r2SCAN+rVV10 gives the reaction O-SiHCl(OH)* + H2O → O-SiH(OH)2* + HCl (co-reactant's ligand exchange; following O-H* + SiHCl3 → O-SiHCl2* + HCl and then O-SiHCl2* + H2O → O-SiHCl(OH)* + HCl; the grafted Si is bonded to one O of the surface) on (101) face of α-cristobalite (SiO₂) bearing 4.9 single silanols (≡Si–OH) per square nanometre (cell area 1.63 nm²) a theoretical E_LUMO − E_HOMO of the thin slab before the step (surface states counted) of 6.65 eV and a theoretical post-reaction bandgap of the thin slab with surface states included and any volatile product desorbed of 6.42 eV.